Calculated properties

Crystal; Symmetry; Functional; Largest paramagnetic-state d-shell local moment at long times [μ_B]; Maximum instantaneous local moment of a d shell [μ_B]; Quasiparticle mass enhancement factor m*/m_b
IrNiSi; No. 129; PBEsol+DMFT; 0.087; 0.985; 1.148